{"compound": "NbWMo2", "space_group": "Immm", "method": "PET-OMAD-S (machine-learned potential)", "remark": "without LO-TO splitting", "highest zone-center phonon [cm-1]": 250}
{"compound": "AgZnAsO4", "space_group": "I-4", "method": "DFT (LDA)", "remark": "doubtful: it relaxed to a cell whose proportions differ from the given one's by over 8%; without LO-TO splitting", "highest zone-center phonon [cm-1]": 750}
{"compound": "In4NP2As", "space_group": "Cm", "method": "DFT-PBEsol", "remark": "without LO-TO splitting", "highest zone-center phonon [cm-1]": 484}
{"compound": "MgYRh4Sb2", "space_group": "R-3m", "method": "MACE-MPA-0 (machine-learned potential)", "remark": "without LO-TO splitting", "highest zone-center phonon [cm-1]": 357}
{"compound": "BeCd4Te5", "space_group": "Imm2", "method": "DFT-PBEsol", "remark": "without LO-TO splitting", "highest zone-center phonon [cm-1]": 440}
{"compound": "RuIrO4", "space_group": "I41md", "method": "DFT-PBEsol", "remark": "without LO-TO splitting", "highest zone-center phonon [cm-1]": 740}
{"compound": "Fe6SiGe2", "space_group": "P-62m", "method": "SevenNet-0 (machine-learned potential)", "remark": "without LO-TO splitting", "highest zone-center phonon [cm-1]": 320}
{"compound": "LaHfAs2", "space_group": "R-3m", "method": "DFT-PBEsol", "remark": "without LO-TO splitting", "highest zone-center phonon [cm-1]": 207}
{"compound": "RbK2SnSb3", "space_group": "Cm", "method": "DFT-PBEsol", "remark": "without LO-TO splitting", "highest zone-center phonon [cm-1]": 169}
{"compound": "Ag13In2", "space_group": "P-1", "method": "DFT-PBEsol", "remark": "without LO-TO splitting", "highest zone-center phonon [cm-1]": 162}
{"compound": "WTi2O6", "space_group": "P-31m", "method": "PET-OMat-S (machine-learned potential)", "remark": "without LO-TO splitting", "highest zone-center phonon [cm-1]": 713}
{"compound": "Nb2PdAl3", "space_group": "P63/mmc", "method": "MACE-MPA-0 (machine-learned potential)", "remark": "without LO-TO splitting", "highest zone-center phonon [cm-1]": 456}
{"compound": "Sc3CoCu2", "space_group": "P4/mmm", "method": "PET-OMat-S (machine-learned potential)", "remark": "without LO-TO splitting", "highest zone-center phonon [cm-1]": 262}
{"compound": "MnCoPt2Ni2", "space_group": "P2/m", "method": "SevenNet-0 (machine-learned potential)", "remark": "without LO-TO splitting", "highest zone-center phonon [cm-1]": 267}
{"compound": "Mg4ScRh5", "space_group": "P4/mmm", "method": "DFT-PBEsol", "remark": "without LO-TO splitting", "highest zone-center phonon [cm-1]": 331}
{"compound": "ordered SnS1.6Se0.4", "space_group": "C2/m", "method": "PET-MAD-S 1.6+D3(BJ) (machine-learned potential)", "remark": "without LO-TO splitting", "highest zone-center phonon [cm-1]": 343}
{"compound": "YZrSe3", "space_group": "P21/m", "method": "DFT-PBEsol", "remark": "without LO-TO splitting", "highest zone-center phonon [cm-1]": 237}
{"compound": "GdTe3", "space_group": "Cmcm", "method": "rVV10", "remark": "without LO-TO splitting", "highest zone-center phonon [cm-1]": 143}
{"compound": "Mg4CuGa", "space_group": "C2/c", "method": "DFT-PBEsol", "remark": "without LO-TO splitting", "highest zone-center phonon [cm-1]": 300}
{"compound": "YHOSe", "space_group": "P21/m", "method": "SevenNet-l3i5+D3(BJ) (machine-learned potential)", "remark": "without LO-TO splitting", "highest zone-center phonon [cm-1]": 3574}
{"compound": "ordered SnS0.2Se0.8", "space_group": "C2/m", "method": "PET-MAD-S 1.6 (machine-learned potential)", "remark": "without LO-TO splitting", "highest zone-center phonon [cm-1]": 167}
{"compound": "Cu2CdGeSeTe3", "space_group": "Cm", "method": "PET-OMat-S (machine-learned potential)", "remark": "without LO-TO splitting", "highest zone-center phonon [cm-1]": 224}
{"compound": "Pd3In2As", "space_group": "Cmc21", "method": "DFT-PBEsol", "remark": "without LO-TO splitting", "highest zone-center phonon [cm-1]": 258}
{"compound": "Cd2HgS2Te", "space_group": "I-4m2", "method": "SevenNet-l3i5 (machine-learned potential)", "remark": "without LO-TO splitting", "highest zone-center phonon [cm-1]": 244}
{"compound": "WSiC2", "space_group": "R3m", "method": "DFT-PBEsol", "remark": "without LO-TO splitting", "highest zone-center phonon [cm-1]": 781}
{"compound": "Mg2TaN3", "space_group": "C2/m", "method": "PET-MAD-S 1.6 (machine-learned potential)", "remark": "without LO-TO splitting", "highest zone-center phonon [cm-1]": 753}
{"compound": "Ta2MnFe", "space_group": "P4/mmm", "method": "MACE-MPA-0 (machine-learned potential)", "remark": "without LO-TO splitting", "highest zone-center phonon [cm-1]": 255}
{"compound": "ScIn2N3", "space_group": "Immm", "method": "PET-OMat-S (machine-learned potential)", "remark": "without LO-TO splitting", "highest zone-center phonon [cm-1]": 496}
{"compound": "NbCu2Zn3", "space_group": "P4/mmm", "method": "DFT-PBEsol", "remark": "without LO-TO splitting", "highest zone-center phonon [cm-1]": 232}
{"compound": "RhPd8", "space_group": "I4/mmm", "method": "DFT-PBEsol", "remark": "without LO-TO splitting", "highest zone-center phonon [cm-1]": 205}
{"compound": "BaCaZnIn", "space_group": "F-43m", "method": "DFT-PBEsol", "remark": "without LO-TO splitting", "highest zone-center phonon [cm-1]": 135}
{"compound": "Cs2LiFeCl6", "space_group": "Fm-3m", "method": "PET-OMat-S (machine-learned potential)", "remark": "not the ground state; without LO-TO splitting", "highest zone-center phonon [cm-1]": 280}